We ran r2SCAN on an ordered alloy formed by replacing 1 out of every 2 Si atoms with Ge in Si [Fd-3m] (cell formula SiGe, SG F-43m, charge 0, shear plane (111), shear direction [11-2], other σ_ij = 0) and found that its shortest Si-Ge distance (among the unstrained crystal's neighbours, at the highest stress) is 2.38 Å and its longest Si-Ge distance (among the unstrained crystal's neighbours, at the highest stress) is 2.46 Å.
We ran PBEsol on diffusion of interstitial F in monoclinic Ga2O3 (path: the lowest for long-range travel along one line, charge -1) (remark: not checked against measurements) and found that its lowest principal value of the saddle's elastic dipole less the ground state's orientation average (positive if it expands the crystal) is -6.8 eV, its middle principal value of the saddle's elastic dipole less the ground state's orientation average (positive if it expands the crystal) is -0.5 eV and its highest principal value of the saddle's elastic dipole less the ground state's orientation average (positive if it expands the crystal) is 2.8 eV.
When N2 adsorbed on Ir(111) with a precoverage of 7.8 NH nm⁻² (simulation cell of 1.03 nm² in the surface plane) is calculated with rev-vdW-DF2 (remark: the layer rearranges into a higher form than its reference, and a lower one may exist), the shortest bond from adsorbate N to surface Ir is 1.89 Å and the N-N bond length within the adsorbate is 1.13 Å.
When HfO2 (Pca2₁) doped with Ce at 6.25% of the cation sublattice (Hf30Ce2O64 SQS (one configuration), (111) film strained biaxially by -1%, collective polarization reversal, o-t-o path) is calculated with LDA (remark: the same calculation in r2SCAN+rVV10 missed its lab check; real films switch at far lower fields), the intrinsic coercive field from the path's steepest slope (forward) is 15.0 MV/cm and the intrinsic coercive field from the path's steepest slope (backward) is 15.1 MV/cm.
We ran B2GP-PLYP-D3(BJ)//ωB97X-D3(BJ) on the gas-phase ion-pair formation e⁻ + InMe(CF3) → In(CF3)⁺ + CH3⁻ + e⁻ (remark: not checked against measurements) and found that its thermochemical threshold energy at 0 K is 8.91 eV.
We ran r2SCAN-D4/SMD//B3LYP-D4 on the aqueous SiH2(GeH3)-GeH3 + OH⁻ reaction (Si–Ge cleavage, SiGe cluster model) (associative pathway, 3 additional explicit waters, etchant concentration 1 mol/L) (remark: this method missed its lab check; no saddle was found, so a constrained structure stands in for it; in ωB97M-V/SMD it lies below a neighboring minimum, so is no barrier from that side) and found that its Gibbs energy of the second transition state relative to the separated reactants (Si-Ge breaks, 25 °C) is 36.3 kJ/mol.
We ran r2SCAN+rVV10 on a C atom (bonded to 3 H and N; one of 2 alike) of intact adsorbed HNMe2 on clean NiSi(010) surface (indexed in Pnma with b as the shortest axis) (coverage = 0.89/nm2) (remark: the thin slab distorts; the surface is metastable, as it has a lower form) and found that its bond length C-H is 1.09 Å, its bond length C-N is 1.48 Å and its height above the adsorbate-free surface's top heavy atom is 2.5 Å.
We ran harmonic transition-state theory on rev-vdW-DF2 on the reaction Rh(cod)(Cp)* → Rh(cod)* + (Cp)* on Rh(111) precovered with 5.1 O per nm² (1.57 nm² cell, cod: 1,5-cyclooctadiene) (remark: this method missed its lab check on clean surfaces' barriers; the saddle is mainly another motion than the bond's breaking; may be too fast, as any rise to the separated fragments isn't counted) and found that its log10 of the forward rate constant in s⁻¹ (200 °C) is 7.0, its log10 of the forward rate constant in s⁻¹ (300 °C) is 7.9 and its log10 of the forward rate constant in s⁻¹ (400 °C) is 8.5.
When the surface reaction between Al(CH3)2* and MoO2F2* giving Al(CH3)2F* and MoO2F* on molybdenum (110) is calculated with harmonic transition-state theory on optB88-vdW//rev-vdW-DF2 (remark: the same calculation in rev-vdW-DF2 missed its lab check on barriers; only an estimate, as no saddle converged), the log10 of the forward rate constant in s⁻¹ (200 °C, per site at unit coverages) is 8.6, the log10 of the forward rate constant in s⁻¹ (300 °C, per site at unit coverages) is 9.3 and the log10 of the forward rate constant in s⁻¹ (400 °C, per site at unit coverages) is 9.7.
When the reaction HfCp(NMe2)3 → HfCp(NMe2)3* (between the inhibitors; HfCp(NMe2)3 = (cyclopentadienyl)tris(dimethylamido)hafnium) at a full inhibitor layer of 1,3-dimethylimidazol-2-ylidene (bound by IMe + H* → C5H9N2*; 0.8 per nm²) on OH-terminated amorphous HfO2 (6.7 OH nm⁻²) (1.19 nm² surface unit cell, gas-phase pressure of 10 Pa) is calculated with transition-state theory on ωB97M-V//r2SCAN+rVV10 (remark: not checked against measurements; from a constrained structure, not a true saddle; one patch of a glass that a learned potential made; the top may be a constrained point on the way into the layer; with estimated vibrations), the log10 of the rate constant of the reaction from the adsorbed state in s⁻¹ (250 °C) is 9.1.
We ran PBEsol on rescaled r2SCAN geometries on the Mg_Cu–F_Cu defect pair in cubic Cu [Fm-3m] (supercell of 108 sites, pair distance 4.25 Å, ideal sites 4.37 Å apart, 2 shared host neighbours) (remark: the same calculation in r2SCAN missed its lab check on indium's pairs in Cu and Ag) and found that its binding energy (positive if they attract) is 0.004 eV.
When wurtzite Zn0.67Mg0.33O with Sr on 8.33% of the cation sites (stress-free, one quasi-random Zn28Mg16Sr4O48 cell) is calculated with PBEsol (remark: not checked against measurements), the electromechanical coupling kt² is 14.5 %.